First-principles data

Calculations on a defect pair of Ti substituting for Si and interstitial C in 4H-SiC (4H polytype, charge +1, spin 1/2, on the quasi-cubic site of Si, about Cs symmetry, nucleus: Si with 4 C at 1.78 to 1.86 Å, 2.79 Å from the atom with the most spin) with DD-PBE0 on HSE06 geometries (remark: this charge is never the stable one) yield a Voronoi spin population of the atom of 0.045 electrons.